* TiAsTe4 (C2/m, monoclinic): r²SCAN+rVV10 number of electrons in occupied 5s states per Te atom 1.9, barycentre of the filled part of the Te 5s band referenced to the Fermi energy -10.84 eV, number of electrons in occupied 5p states per Te atom 4.2, barycentre of the filled part of the Te 5p band referenced to the Fermi energy -2.46 eV
* RhTeS2 (R-3m, rhombohedral): DFT-r2SCAN number of electrons in occupied 4d states per Rh atom 7.8, barycentre of the filled part of the Rh 4d band referenced to the Fermi energy -3.24 eV, number of electrons in occupied 5s states per Te atom 2.0, barycentre of the filled part of the Te 5s band referenced to the Fermi energy -11.08 eV, number of electrons in occupied 5p states per Te atom 3.8, barycentre of the filled part of the Te 5p band referenced to the Fermi energy -2.97 eV
* monoclinic CrLi3F6: r²SCAN+U number of electrons in occupied 3d states per Cr atom 3.9, Cr 3d-band center vs. VBM (occupied states) -2.08 eV, number of electrons in occupied 2p states per F atom 5.7, F 2p-band center vs. VBM (occupied states) -3.69 eV
* Ag2IrO5 (C2/c): DFT-r2SCAN number of electrons in occupied 4d states per Ag atom 9.5, barycentre of the filled part of the Ag 4d band referenced to the Fermi energy -3.18 eV, number of electrons in occupied 5d states per Ir atom 6.1, barycentre of the filled part of the Ir 5d band referenced to the Fermi energy -5.21 eV, number of electrons in occupied 2p states per O atom 4.8, barycentre of the filled part of the O 2p band referenced to the Fermi energy -3.79 eV
* silver bismuth zirconium selenide (Ag3Bi3ZrSe8) (R-3m, rhombohedral): r²SCAN+rVV10 number of electrons in occupied 4d states per Ag atom 9.8, Ag 4d-band center vs. VBM (occupied states) -3.83 eV, number of electrons in occupied 6s states per Bi atom 2.0, Bi 6s-band center vs. VBM (occupied states) -10.81 eV, number of electrons in occupied 6p states per Bi atom 2.3, number of electrons in occupied 4d states per Zr atom 2.5
* barium strontium cadmium oxide (BaSr2CdO4) (Cmcm, orthorhombic): DFT-r2SCAN number of electrons in occupied 5p states per Ba atom 5.9, Ba 5p-band center vs. VBM (occupied states) -11.17 eV, number of electrons in occupied 4d states per Cd atom 9.9, Cd 4d-band center vs. VBM (occupied states) -7.00 eV, number of electrons in occupied 2p states per O atom 5.4, O 2p-band center vs. VBM (occupied states) -0.99 eV
* MnFeB3 (Cmcm): DFT-r2SCAN number of electrons in occupied 3d states per Mn atom 5.7, barycentre of the filled part of the Mn 3d band referenced to the Fermi energy -3.24 eV, number of electrons in occupied 3d states per Fe atom 6.7, barycentre of the filled part of the Fe 3d band referenced to the Fermi energy -3.07 eV, number of electrons in occupied 2p states per B atom 2.7, barycentre of the filled part of the B 2p band referenced to the Fermi energy -6.02 eV
* europium iridium phosphide (EuIr2P2) (P3221, trigonal): DFT-r2SCAN number of electrons in occupied 5d states per Eu atom 1.8, number of electrons in occupied 4f states per Eu atom 6.8, Eu 4f-band center vs. VBM (occupied states) -0.18 eV, number of electrons in occupied 5d states per Ir atom 7.9, Ir 5d-band center vs. VBM (occupied states) -3.77 eV, number of electrons in occupied 3p states per P atom 3.4